First-principles data

Formula	Space group	Theory	Theoretical energy band gap [eV]
tetragonal PbSiO4	I-4	GW (G0W0 from PBE)	3.58